* WPtS4 (space group P-6m2), -2% biaxial strain in the (0001) plane: PBEsol DOS within ~0.2 eV of EF 0.571 states/eV per atom
* trigonal TaPF (space group P3m1), uniaxial [1-100] strain of +2%, laterally clamped: LDA DOS within ~0.2 eV of EF 0.652 states/eV per atom, avg. Fermi velocity vF 3.749 10⁵ m/s, ΔE vs. the undeformed cell 3.558 meV atom⁻¹, uniaxial normal stress (compression negative) 3.477 GPa
* tetragonal Ru5Nb2Ta2Ti (space group P4/mmm), at a pressure of 2.5 GPa: PBE DOS within ~0.2 eV of EF 0.913 states/eV per atom
* Nb2S3Se (space group P3m1): LDA DOS within ~0.2 eV of EF 0.886 states/eV per atom
* fcc Fe: PBE (remark: not the ground state) DOS within ~0.2 eV of EF 1.473 states/eV per atom, avg. Fermi velocity vF 3.736 10⁵ m/s, DOS spin polarization near EF 15.13 %, G_Hill 141.9 GPa, modulus of elasticity (Hill average) 348.7 GPa, c11 341.4 GPa [expt.: Young's modulus 120 GPa (austenite (fcc), 1185 K, dynamic technique), C11 154 GPa (γ (fcc), single crystal, 1428 K, adiabatic, approximate); Fe (Im-3m): shear modulus 81.6 GPa (293 K)]
* ZrGeSb (space group P4/nmm), +4.5% shear strain between [100] and [001]: LDA DOS within ~0.2 eV of EF 0.350 states/eV per atom
* tetragonal In6MoTa (space group P4/mmm), (100) biaxial strain, ε = +1.5%: PBE (remark: doubtful) DOS within ~0.2 eV of EF 0.309 states/eV per atom, DOS spin polarization near EF 25.31 %
* orthorhombic NiPdPtCo (space group Pmmm): PBE DOS within ~0.2 eV of EF 1.349 states/eV per atom, avg. Fermi velocity vF 2.874 10⁵ m/s, DOS spin polarization near EF -68.15 %, largest local spin magnetic moment μ_spin 1.917 μB